formula & symmetry & case & method & remark & result \\
\hline
monoclinic ZrO2 & P21/c & Os on Zr's site, charge +2, spin 1, about C1 symmetry, nucleus: O with 1 Os at 1.88 Å and 2 Zr at 2.24 to 2.29 Å, 1.88 Å from the atom with the most spin & PBEsol on HSE06 geometries & - & isotropic ¹⁷O HFCC -4.69 MHz; ¹⁷O anisotropic HFCC A_aniso (A∥ = A_iso + 2A_aniso) -8.30 MHz; electric quadrupole interaction constant eQV_zz/h of O-17 -4.61 MHz; net unpaired spin inside the atomic Voronoi polyhedron 0.153 electrons \\
wurtzite ZnO & P63mc & Te on O's site, charge +1, spin 1/2, about C1 symmetry, nucleus: O with 4 Zn at 1.94 to 2.00 Å, 3.37 Å from the atom with the most spin & DD-PBE0 on HSE06 geometries & - & isotropic ¹⁷O HFCC -18.2 MHz; ¹⁷O anisotropic HFCC A_aniso (A∥ = A_iso + 2A_aniso) -9.54 MHz; electric quadrupole interaction constant eQV_zz/h of O-17 -0.94 MHz; net unpaired spin inside the atomic Voronoi polyhedron 0.059 electrons \\
monoclinic hafnium(IV) oxide & - & nitrogen–niobium complex (N_O–Nb_Hf), charge -1, spin 1/2, on the O site with 4 Hf at a mean 2.20 Å, about C1 symmetry, nucleus: O with 3 Hf at 2.14 to 2.21 Å and 1 Nb at 2.19 Å, 2.19 Å from the atom with the most spin & HSE06 & - & isotropic ¹⁷O HFCC 0.72 MHz; ¹⁷O anisotropic HFCC A_aniso (A∥ = A_iso + 2A_aniso) -4.33 MHz; electric quadrupole interaction constant eQV_zz/h of O-17 -1.34 MHz; EFG asymmetry parameter η 0.46; net unpaired spin inside the atomic Voronoi polyhedron 0.036 electrons; spin-up minus spin-down p occupation in the atom's PAW sphere 0.009 electrons \\
α-quartz silicon(IV) oxide & P3_221 & carbon–lithium complex (C_Si–Li_i), charge 0, spin 1/2, about C1 symmetry, nucleus: O with 1 C at 1.32 Å and 1 Si at 1.61 Å, 1.32 Å from the atom with the most spin & HSE06 & - & isotropic ¹⁷O HFCC -53.0 MHz; ¹⁷O anisotropic HFCC A_aniso (A∥ = A_iso + 2A_aniso) -16.5 MHz; electric quadrupole interaction constant eQV_zz/h of O-17 -10.4 MHz; EFG asymmetry parameter η 0.13; net unpaired spin inside the atomic Voronoi polyhedron 0.095 electrons; s-orbital spin population in the atom's PAW sphere 0.006 electrons \\
β-Ga2O3 & C2/m & Li on Ga's site next to Sn on Ga's site, charge +1, spin 1, on the Ga site with 4 O at a mean 1.84 Å and the Ga site with 6 O at a mean 2.00 Å, about Cs symmetry, nucleus: O with 3 Ga at 1.85 to 1.96 Å, 2.51 Å from the atom with the most spin, mean of 2 alike & PBEsol on HSE06 geometries & - & isotropic ¹⁷O HFCC -11.8 MHz; ¹⁷O anisotropic HFCC A_aniso (A∥ = A_iso + 2A_aniso) -14.0 MHz; electric quadrupole interaction constant eQV_zz/h of O-17 2.75 MHz; net unpaired spin inside the atomic Voronoi polyhedron 0.173 electrons \\
hafnon (hafnium(IV) silicate) & - & phosphorus–vacancy complex (P_Si–V_O), charge 0, spin 1/2, about Cs symmetry, nucleus: O with 1 P at 1.64 Å and 2 Hf at 2.14 to 2.24 Å, 4.3 Å from the atom with the most spin, mean of 2 alike & DD-PBE0 on HSE06 geometries & this charge is never the stable one & isotropic ¹⁷O HFCC -36.3 MHz; ¹⁷O anisotropic HFCC A_aniso (A∥ = A_iso + 2A_aniso) -4.73 MHz; electric quadrupole interaction constant eQV_zz/h of O-17 -4.78 MHz; net unpaired spin inside the atomic Voronoi polyhedron 0.030 electrons \\
ordered Hf0.5Zr0.5O2 & Pc & aluminum–titanium complex (Al_Zr–Ti_Hf), polar orthorhombic phase, Hf and Zr in alternate (001) planes, charge -2, spin 1/2, about C1 symmetry, nucleus: O with 1 Ti at 2.02 Å and 2 Zr at 2.03 to 2.15 Å, 2.02 Å from the atom with the most spin & DD-PBE0 on HSE06 geometries & - & isotropic ¹⁷O HFCC 3.44 MHz; ¹⁷O anisotropic HFCC A_aniso (A∥ = A_iso + 2A_aniso) -0.87 MHz; electric quadrupole interaction constant eQV_zz/h of O-17 1.60 MHz; net unpaired spin inside the atomic Voronoi polyhedron 0.003 electrons \\
ZrSiO4 & I41/amd & P on Si's site next to Y on Zr's site, charge +1, spin 1/2, about Cs symmetry, nucleus: O with 1 Si at 1.60 Å and 2 Zr at 2.15 to 2.30 Å, 2.67 Å from the atom with the most spin, mean of 2 alike & DD-PBE0 on HSE06 geometries & - & isotropic ¹⁷O HFCC -2.92 MHz; ¹⁷O anisotropic HFCC A_aniso (A∥ = A_iso + 2A_aniso) -9.48 MHz; net unpaired spin inside the atomic Voronoi polyhedron 0.052 electrons \\
hexagonal lanthanum sesquioxide & - & fluorine–strontium complex (F_O–Sr_La), charge +1, spin 1/2, on the O site with 6 La at a mean 2.73 Å, about C1 symmetry, nucleus: O with 3 La at 2.34 to 2.49 Å and 1 Sr at 2.43 Å, 3.06 Å from the atom with the most spin & DD-PBE0 on HSE06 geometries & a lower, rearranged state exists & isotropic ¹⁷O HFCC -5.76 MHz; ¹⁷O anisotropic HFCC A_aniso (A∥ = A_iso + 2A_aniso) -9.00 MHz; electric quadrupole interaction constant eQV_zz/h of O-17 -1.62 MHz; net unpaired spin inside the atomic Voronoi polyhedron 0.052 electrons \\
α-Al2O3 & R-3c & Mg on Al's site next to interstitial Cu, charge +1, spin 1/2, about C1 symmetry, nucleus: O with 3 Al at 1.87 to 2.08 Å, 1 Cu at 1.94 Å and 1 Mg at 2.08 Å, 1.94 Å from the atom with the most spin & HSE06 & - & isotropic ¹⁷O HFCC -34.5 MHz; ¹⁷O anisotropic HFCC A_aniso (A∥ = A_iso + 2A_aniso) -15.1 MHz; net unpaired spin inside the atomic Voronoi polyhedron 0.079 electrons; s-orbital spin population in the atom's PAW sphere 0.004 electrons; spin-up minus spin-down p occupation in the atom's PAW sphere 0.068 electrons \\
indium gallium zinc oxide & P2/m & manganese at the gallium position (Mn_Ga), Ga and Zn ordered in rows, charge -1, spin 5/2, about Cs symmetry, nucleus: O with 1 Ga at 1.84 Å, 2 Zn at 1.94 to 2.19 Å and 1 Mn at 2.07 Å, 2.07 Å from the atom with the most spin, mean of 2 alike & PBEsol on HSE06 geometries & - & isotropic ¹⁷O HFCC -9.46 MHz; ¹⁷O anisotropic HFCC A_aniso (A∥ = A_iso + 2A_aniso) -0.84 MHz; electric quadrupole interaction constant eQV_zz/h of O-17 -3.22 MHz; net unpaired spin inside the atomic Voronoi polyhedron 0.084 electrons \\
magnesium monoxide & Fm-3m & platinum at the magnesium position (Pt_Mg), charge 0, spin 1, about Oh symmetry, nucleus: O with 5 Mg at 2.02 to 2.12 Å and 1 Pt at 2.23 Å, 2.23 Å from the atom with the most spin, mean of 6 alike & HSE06 & - & isotropic ¹⁷O HFCC -38.0 MHz; ¹⁷O anisotropic HFCC A_aniso (A∥ = A_iso + 2A_aniso) -9.21 MHz; electric quadrupole interaction constant eQV_zz/h of O-17 -2.93 MHz; EFG asymmetry parameter η 0.00; net unpaired spin inside the atomic Voronoi polyhedron 0.103 electrons; s-orbital spin population in the atom's PAW sphere 0.009 electrons \\
quartz-type germanium(IV) oxide & - & fluorine–hydrogen complex (F_O–H_i), charge +1, spin 1/2, about C1 symmetry, nucleus: O with 2 Ge at 1.77 to 1.78 Å, 2.42 Å from the atom with the most spin & DD-PBE0 on HSE06 geometries & this charge is never the stable one & isotropic ¹⁷O HFCC -169 MHz; ¹⁷O anisotropic HFCC A_aniso (A∥ = A_iso + 2A_aniso) -14.1 MHz; net unpaired spin inside the atomic Voronoi polyhedron 0.114 electrons \\
rutile titanium(IV) oxide & P4_2/mnm & chromium at the titanium position (Cr_Ti), charge +1, spin 1/2, about C1 symmetry, nucleus: O with 1 Cr at 1.91 Å and 2 Ti at 1.96 to 1.99 Å, 1.91 Å from the atom with the most spin & PBEsol on HSE06 geometries & - & isotropic ¹⁷O HFCC 2.87 MHz; ¹⁷O anisotropic HFCC A_aniso (A∥ = A_iso + 2A_aniso) -5.04 MHz; electric quadrupole interaction constant eQV_zz/h of O-17 -2.60 MHz; net unpaired spin inside the atomic Voronoi polyhedron 0.009 electrons \\
cubic Y2O3 & Ia-3 & Ca on Y's site next to Ge on Y's site, charge +1, spin 1/2, on the Y site with 6 O at a mean 2.28 Å and the Y site with 6 O at a mean 2.28 Å, about C1 symmetry, nucleus: O with 1 Ge at 1.81 Å and 3 Y at 2.46 to 2.68 Å, 2.76 Å from the atom with the most spin & PBEsol on HSE06 geometries & - & isotropic ¹⁷O HFCC -4.76 MHz; ¹⁷O anisotropic HFCC A_aniso (A∥ = A_iso + 2A_aniso) -14.2 MHz; electric quadrupole interaction constant eQV_zz/h of O-17 -5.70 MHz; net unpaired spin inside the atomic Voronoi polyhedron 0.089 electrons \\